First-principles data

Sc₂Ni intermetallic (Fd-3m) (r2SCAN structure) was studied in HSE06 + Boltzmann transport with a constant mean free path (remark: the same calculation in r2SCAN missed its lab check), where its ordinary RH at 295 K (low-field limit, negative if electron-like) equals 2.02 ×10⁻¹⁰ m³/C. the isolated neutral Be–O diatomic system (lowest electronic state found, relative to the separate atoms) was studied in scalar-relativistic LDA (remark: not checked against measurements), where its interatomic potential energy U(r) at r = 1.2 Å equals -5.782 eV. Within HSE06, Li in an interstitial position (Liᵢ) in alpha-aluminum fluoride (remark: a lower state may be missing; a further charge may be stable; this method missed its lab check) is found to have a most positive stable charge state of 1 e and a minimum stable charge state of 0.00 e. the reaction MoO(NH)(OH)Cl* → MoO(NH)Cl* + OH* on Mo/N-terminated β-Mo2N(001) was studied in optB88-vdW//rev-vdW-DF2 (remark: this method puts whole depositions too far uphill), where its ΔE_rxn (species adsorbed separately) equals 0.87 eV. O vacancy in the vicinity of the a-InGaZn₄O₇/a-HfO₂ interface (1.8 Å into the amorphous HfO2 from interface 1) was studied in r2SCAN (remark: one site in one model; shallow levels aren't counted; the defect moves or rebonds away from this site; a lower structure may be missing), where its stable charge state across the a-InGaZn₄O₇ band gap equals 2 e. The reaction Hf(NO3)4 → HfN4O12* (with its ring open) at a full inhibitor layer of acetylacetone (enol) (bound by Hacac → C5H7O2* + ½ H2; 2.7 per nm²), less one molecule per cell, on bare W(110) (1.48 nm² cell) was studied in rev-vdW-DF2//r2SCAN+rVV10 (remark: not checked against measurements; its electronic state is in doubt; other bonds change too), where its reaction energy to the adsorbed products, relative to the separated reactants equals -16.42 eV. Within B3LYP-D4/C-PCM, the first transition state in the aqueous cleavage of the Si-O bond of Si(OH)-O at a corner of the prism Si6O9, on the edge between its two triangles, whose other corners bear H (a cluster model of SiO2) by H3PO4 (3 further explicit waters, etchant at 1 mol/L, associative path; at this point: Si-O forms) is found to have a Si–O_LG distance (LG: leaving group) of 1.636 angstrom, a magnitude of the imaginary vibrational frequency of 94 1/cm, a r(Si–O, forming) of 2.350 angstrom and an angle between the incoming and leaving groups at the reaction center of 81 degrees. Within DD-RSH-CAM + a hydrogenic model with r2SCAN's band mass, Se substituting for N (Se(N)) in wurtzite gallium nitride (remark: this method missed its lab check) is found to have a (+/0) donor level above the valence band of 3.61 eV and a (+/0) donor level below the conduction band of 0.03 eV. Within optB88-vdW//rev-vdW-DF2, the dissociation of adsorbed CH₃C(CH)CH₃ into adsorbed CH₃C(C)CH₃ and H on Ru(0001) (remark: not checked against measurements) is found to have a ΔE_rxn (species adsorbed separately) of -0.50 eV. Within r2SCAN with HSE06 band edges, P on Cd's site in zinc-blende CdS (F-43m) (remark: a further charge may be stable) is found to have a most positive stable charge state of 3 e and a minimum stable charge state of 1 e. H2O adsorbed on a full inhibitor layer of methanesulfonic acid (bound by MeSO3H + NH2* → CH3SO3* + NH3; 3.4 per nm²) on amorphous Si₃N₄ film surface with NH₂ and NH site densities of 4.3 and 4.3 nm⁻², respectively (1.16 nm² cell) was studied in transition-state theory on r2SCAN+rVV10 (remark: this method missed its lab check on layers' densities and losses; one patch of a glass that a learned potential made; the slab has a lower form), where its Ea(molecular desorption, 250 °C) in the Arrhenius rate law equals 0.51 eV, its log10 of the pre-exponential factor for molecular desorption in s⁻¹ at 250 °C equals 15.6, its log10(k_des/s⁻¹) for molecular desorption at 150 °C equals 9.5, its log10(k_des/s⁻¹) for molecular desorption at 250 °C equals 10.7, its log10(k_des/s⁻¹) for molecular desorption at 350 °C equals 11.5 and its log10(k_des/s⁻¹) for molecular desorption at 450 °C equals 12.0. gaseous Ga(MeCp)Me2 (name: dimethyl(methylcyclopentadienyl)gallium) was studied in ωB97X-D3(BJ), where its q_Hirshfeld(Ga) equals 0.48 e, its Hirshfeld charge q(MeCp) equals -0.15 e, its lowest net Hirshfeld charge of an individual CH₃ ligand equals -0.17 e and its most positive net charge on a single CH3 ligand from Hirshfeld population analysis equals -0.16 e.